HSEsol predicts that tetragonal indium bismuthide (P4/nmm) (+0.75% shear strain between [100] and [001]) has a lowest ω_opt(Γ) (< 0 if imaginary) of 42.76 1/cm.

r2SCAN gives tetragonal magnesium zinc telluride (Mg3Zn2Te5) (I-4m2) (+2.25% uniaxial strain along [001], other dimensions held) a lowest ω_opt(Γ) (< 0 if imaginary) of 35.52 1/cm, a mean electronic dielectric constant ε∞ of 5.977, a static refractive index n(0) averaged over directions of 2.445 and a birefringence (ne − no) of -0.025.

PBEsol gives Zr2ZnAl (Cmmm) a lowest ω_opt(Γ) (< 0 if imaginary) of 11.68 1/cm, a dimensionless electron–phonon coupling λel-ph of 0.511 and a mean free path of electrons at 300 K of 4.633 nm.

HSE06 predicts that Cu2InGaS4 (I-4) (+3.6% shear strain between [001] and [110]) has a lowest ω_opt(Γ) (< 0 if imaginary) of 74.36 1/cm.